Calculated properties

Within r²SCAN, Cl substituting for Se (site 1 of 3) in CdHgSeTe [P3m1] (1 in 9) is found to have a cell length a of 4.542 Å, a lattice parameter c of 21.99 Å, a ⟨d_NN⟩ (dopant site, 4-fold coordination) of 2.985 Å and a volume change per atom of 1.554 %.